Computed values

crystal  space group  functional  remark  formation enthalpy [eV per atom]
YSc2Ga2N5  I4mm  DFT (PBEsol)  -  -1.17
In4Si3O12  I-43d  MACE-MPA-0 (machine-learned potential)  -  -2.13
Li2Zn2GaSb (lithium zinc gallium antimonide)  Pm  SevenNet-l3i5 (machine-learned potential)  -  -0.28
In3PAs2  I-4m2  revPBE+D3(BJ)  doubtful: it includes the strain energy of another functional's geometry  -0.12
Sr2HfRuO6 (strontium hafnium ruthenium oxide)  P4/mcc  LAK  doubtful: it includes the strain energy of another functional's geometry  -2.88
CdSnTe2 (cadmium tin telluride)  P4mm  MACE-MPA-0 (machine-learned potential)  doubtful: it includes the strain energy of another functional's geometry  -0.08
cubic Ti2C  -  DFT-LDA  -  -0.73
ScPb2TaSe6 (scandium lead tantalum selenide)  Fm-3m  DFT (PBEsol)  -  -0.56